## GB diffusion of Ta in the Σ5 (210)[001] symmetric tilt GB of fcc Cu
GGA-PBEsol results
remark: the same calculation in r2SCAN missed its lab check
migration energy of the Ta interstitial or interstitialcy along [001]: 1.70 eV
migration energy of the Ta interstitial or interstitialcy along [1-20]: 1.70 eV

## cubic BN (F-43m) with Ge on 1.56% of the N sites (1.3×10²¹ cm⁻³), periodic array of neutral dopants, at the undoped r2SCAN lattice, site symmetry 3m, no spin-orbit coupling
LAK on r²SCAN geometries results
remark: not checked against measurements; another form is close in energy, and other methods may prefer it
theoretical mean energy of the second-lowest majority-spin in-gap impurity band relative to the VBM: 1.79 eV
theoretical lower band edge of the next-to-lowest majority-spin impurity band in the gap, above E_V: 1.65 eV
theoretical E_top − E_VBM of the second-lowest majority-spin impurity band in the gap: 1.99 eV
fractional occupancy of the second-lowest impurity band in the band gap, majority spin: 100 %
fraction on the germanium atom of the second-lowest majority-spin impurity band in the gap: 34 %
weight of the second-lowest majority-spin in-gap impurity band on the atoms neighboring Ge: 27 %

## 2H-MoSe2 (P63/mmc) with Si on 2.08% of the Se sites (6.7×10²⁰ cm⁻³), bulk layered crystal, periodic array of neutral dopants, at the undoped r2SCAN+rVV10 lattice, no spin-orbit coupling
LAK on r²SCAN+rVV10 geometries results
remark: not checked against measurements
doping-induced energy shift of the bottom level of the split CB edge manifold: -0.046 eV
spectral weight of the lowest level of the split conduction band edge: 36 %
shift with doping of the next-to-lowest level of the split conduction band minimum (CBM): 0.039 eV
spectral weight of the second-lowest sublevel of the split CBM: 50 %

## pristine (0001) facet of β-phase Si3N4, C atom (bonded to O and W; one of 3 alike) of intact adsorbed W(CO)6, coverage 0.67 per nm²
r²SCAN on r²SCAN+rVV10 geometries results
remark: the surface is metastable, as it has a lower form
ground-state Bader charge of C: 0.83 e
Bader charge of C with the core hole (hole charge included): 0.25 e
core-hole-induced increase in the adsorbate's Bader electron count (overestimates CT): 0.36

## amorphous In-Ga-Zn-O (In:Ga:Zn = 3:1:1), O atom (bonded to 1 In, 1 Ga and 1 Zn; 3.91 Å from the defect) at interstitial H (charge -1; as a hydroxyl; nearest metals Ga at 2.4 Å, Zn at 2.5 Å, In at 2.6 Å, In at 2.8 Å and In at 2.9 Å)
HSE06 on r²SCAN geometries results
remark: such values missed their lab check; a learned potential made the glass; it may ionize in a larger cell; metals trap two of the electrons, and in HSE06 such forms are almost never as stable as charge +1; includes a lasting rearrangement of the glass
C_Q(¹⁷O): 5.16 MHz

## zinc blende BP, Te on the P site (Te_P)
HSE06 + a hydrogenic model with r²SCAN's band mass results
remark: this method missed its lab check
donor level (+1/0) above E_v: 1.91 eV
donor level (+1/0) below E_c: 0.06 eV

## monoclinic ZrO2 in P21/c, Fe on Zr's site, charge -2, spin 2, about C1 symmetry, nucleus: Fe with 6 O at 2.09 to 2.34 Å, part of the defect and with the most spin
PBEsol on HSE06 geometries results
remark: transition-metal guests' couplings missed their lab check; the orbital term is left out, and may be large
⁵⁷Fe isotropic HFC constant: -18.5 MHz
⁵⁷Fe dipolar hyperfine parameter A_dip (A∥ = A_iso + 2A_dip): 5.22 MHz

## diamond cubic Si in Fd-3m, Au–S defect pair (Au_Si–S_Si), net spin 2 μB at charge +1 and 1 μB at charge 0
DD-r²SCAN + one-dimensional multiphonon theory with HSE06 coupling results
remark: the spin is unsure; from an extrapolated curve; other routes probably dominate; depends on where the coupling is taken; such values missed their lab check badly, and real capture can be far faster
direct multiphonon electron capture cross-section at 300 K, charge state +1: 1.8e-21 cm²

## P63mc phase of GaN incorporating 2.7×10²¹ Ti atoms per cm³ in place of 6.25% of its Ga atoms, periodic array of neutral dopants, at the undoped r2SCAN lattice, site symmetry m, no spin-orbit coupling
LAK on r²SCAN geometries results
remark: not checked against measurements; another form is close in energy, and other methods may prefer it; dopant states pin the Fermi level, so the carrier count is an estimate
shift of the valence band maximum on doping, referenced to the host atomic cores: -0.108 eV
retained spectral weight at the valence band maximum (VBM): 87 %
atom-projected weight of Ti at the valence band edge E_V: 0.8 %
spin splitting at the top of the valence band (E_minority − E_majority): 0.005 eV
ΔE_C on doping (host-core aligned): 0.100 eV
Bloch character retained by the conduction band edge: 96 %

## aqueous Ge-Si scission with HF as the etching species (Ge(SiH3)(OH)2-SiH3 cluster for SiGe), 4 further explicit waters, etchant at 1 mol/L, direct path with no adduct
LC-ωPBE-D3(BJ)/SMD//B3LYP-D4 results
remark: this method missed its lab check
relative Gibbs energy of the pre-reactive complex (25 °C, separated reactants as zero): 20.4 kJ/mol
Gibbs free energy of the first transition state (Ge-F bond formation and Ge-Si bond cleavage) relative to the separated reactants at 25 °C: 162.8 kJ/mol
ΔG of the intermediate vs. separated reactants (bond broken, new group bound to the center, 25 °C): 158.8 kJ/mol
free energy of the second transition state (2 hydrogen transfers) with respect to the isolated reactants at 25 °C: 156.9 kJ/mol
ΔG of the product complex vs. separated reactants (25 °C): -9.7 kJ/mol

## transformation of Hf(OH)3(NHHf(OH)3) into Hf(OH)3(NH2) and HfCl(OH)3 by reaction with HCl under aqueous conditions, undissociated molecules at 1 mol/L in pure water, no explicit solvent
ωB97M-V/C-PCM//B3LYP-D4 results
remark: checked against only a few measurements
change in Gibbs energy on reaction at 25 °C: -108.8 kJ/mol

## Al2SbAs in P-4m2, Au at an interstitial site (Au_i), an ordered alloy, in the growth that favours it most, with chemical potentials relative to the elements of -0.42 eV for Au
r²SCAN+rVV10 with HSE06 band edges results
remark: a lower state may be missing; the defect may not keep this charge in a larger cell; not checked against measurements
formation energy at the VBM for charge state +2: 1.93 eV

## nitrogen substituting for oxygen in amorphous indium gallium zinc oxide (In:Ga:Zn = 5:1:3), at an O site originally bonded to Zn at 1.91 Å, Zn at 1.99 Å, In at 2.25 Å
HISS results
remark: a learned potential made the glass; not checked against measurements, and a related check on crystals missed; one site in one model
transition level (+1/−1) below E_c: 0.53 eV

## hydrolytic Sn–N bond scission by H2O in aqueous solution (oxidised tin nitride surface modelled as a Sn(OH)3-NHSn(OH)3 cluster), 3 further explicit waters, in pure water, hydrolysis
PBE0-D3(BJ)/SMD//B3LYP-D4 results
remark: this method missed its lab check; includes the metal's uptake of water; the metal may hold too few waters; forms with a further bridge, which can be much lower, were left out
relative Gibbs energy of the pre-reactive complex (25 °C, separated reactants as zero): -90.8 kJ/mol
ΔG of the product complex vs. separated reactants (25 °C): -98.5 kJ/mol

## amorphous In-Ga-Zn-O (In:Ga:Zn = 4:1:1), O atom (bonded to 3 In and 1 Zn; 2.81 Å from the defect) at an O vacancy (charge 0; the missing O was bonded to 2 In, 1 Ga and 1 Zn; nearest metals Zn at 1.7 Å, Ga at 2.0 Å, In at 2.4 Å, In at 2.6 Å and Ga at 3.2 Å)
LAK on r²SCAN geometries results
remark: such values missed their lab check; a learned potential made the glass
C_Q(¹⁷O): 4.33 MHz

## non-crystalline In-Ga oxide of metal composition In:Ga = 1:2, O atom (neighbours Ga at 1.89 Å (which has 4 O), Ga at 1.89 Å (3 O), In at 2.18 Å (5 O); 2.8 Å from the defect) at interstitial H (charge -1; as H on metal; nearest metals Ga at 1.6 Å, Ga at 2.2 Å, Ga at 2.6 Å, In at 2.8 Å and Ga at 3.1 Å)
r²SCAN results
remark: such values missed their lab check; a learned potential made the glass; usually not the lowest form at this charge
C_Q(¹⁷O): 3.53 MHz
asymmetry η_Q of the quadrupole coupling tensor: 0.37

## the reaction HF* → F* + H* on Rh(111) precovered with 11.9 F per nm², 1.01 nm² cell
optB88-vdW//rev-vdW-DF2 results
remark: the same calculation in rev-vdW-DF2 missed its lab check on clean surfaces' barriers; the barrier may be too high, as the path starts above the reactants' lowest state; a lower path, on which other bonds change too, may exist; only an estimate, as no saddle converged
reverse E_a relative to isolated adsorbed products: 0.23 eV
energy of the activated complex relative to the reactant in the gas phase: 1.95 eV

## gaseous Cu(acac)(N2), name: (acetylacetonato)(dinitrogen)copper
G0W0@ωB97X-D3(BJ)//ωB97X-D3(BJ) results
remark: not checked against measurements
BE of occupied level 13 (levels counted from the highest, degeneracies grouped): 14.2 eV
BE of occupied level 14 (levels counted from the highest, degeneracies grouped): 14.8 eV
BE of occupied level 15 (levels counted from the highest, degeneracies grouped): 15.8 eV
BE of occupied level 16 (levels counted from the highest, degeneracies grouped): 16.0 eV
BE of occupied level 17 (levels counted from the highest, degeneracies grouped): 16.7 eV
BE of occupied level 18 (levels counted from the highest, degeneracies grouped): 17.2 eV

## hydroxylated α-Al2O3(1-102), with 4.1 terminal OH and 4.1 bridging OH per nm², after adsorbing 3.3 HF per nm², removal of one surface atom as AlF3(g), 1.22 nm² cell
HSE06//r²SCAN+rVV10 results
remark: not checked against measurements; an upper bound; the starting surface has a lower form
removal energy at the easiest site found, with any ligands taken from the surface: 5.82 eV

## inward migration of P at the PtSi(011) surface with Si termination, axes b < a < c, 1.3 P atoms/nm², from its most stable site on the surface to that up to 2.37 Å deep
rev-vdW-DF2 results
remark: not checked against measurements; the saddle leads to a state with a displaced host atom
overall activation barrier E_a (not ZPE-corrected): 2.72 eV
zero-point energy correction to the barrier: 0 eV
attempt frequency ν_0 (T = 300 °C): 2.5e+12 s⁻¹

## amorphous In-Ga-Zn-O (In:Ga:Zn = 1:4:1), O atom (bonded to 1 In, 1 Ga and 1 Zn; 3.38 Å from the defect) at an O vacancy with one H 2.6 Å away (charge -1; as H on metal; the missing O was bonded to 1 In and 2 Ga; the metals nearest to the vacant site are Ga at 1.4 Å, In at 1.9 Å, Ga at 2.1 Å, Zn at 3.1 Å and Ga at 3.4 Å)
HSE06 on r²SCAN geometries results
remark: such values missed their lab check; a learned potential made the glass; metals trap two of the electrons, and in HSE06 such forms are almost never as stable as charge +1; the sign means little, as η is near 1
C_Q(¹⁷O): 5.47 MHz

## zinc blende GaSb in F-43m, vacancy on the Sb sublattice, charge +1, no free-carrier scattering, 1e20 defects/cm³
r²SCAN + T-matrix and Boltzmann transport results
remark: this method missed its lab check on dopants that give free carriers; the defect's scattering is probably a little low; a lower structure may have been missed; this charge state may not be the stable one
lattice thermal conductivity at 300 K with a boundary scattering length of 20 nm: 2.66 W m-1 K-1
lattice thermal conductivity at 300 K with a boundary scattering length of 100 nm: 4.16 W m-1 K-1
lattice thermal conductivity at 300 K with a boundary scattering length of 1000 nm: 6.33 W m-1 K-1

## bond scission step NH3* → NH2* + H* on the Al/Co-terminated (110) facet of CoAl at an initial coverage of 3.3 I* per nm², 0.91 nm² cell
harmonic transition-state theory on rev-vdW-DF2 results
remark: this method missed its lab check on clean surfaces' barriers
log10(k_f/s⁻¹) at 200 °C: 4.7
log10(k_f/s⁻¹) at 300 °C: 6.1
log10(k_f/s⁻¹) at 400 °C: 7.1
base-10 logarithm of the per-site reverse rate constant in s⁻¹ at 300 °C and unit coverages: 0.6

## ZrCp(NMe2)3 adsorbed on Si0.5Ge0.5(100), with OH on each dimer's Si and H on its Ge, on alternate sides of the row, coverage 0.82 per nm², intact
HSE06-D3//r²SCAN+rVV10 results
remark: not checked against measurements; one random arrangement of the alloy; at best metastable, as a reacted form is lower in r2SCAN+rVV10
adsorbate binding energy E_b (more negative = stronger binding): -1.13 eV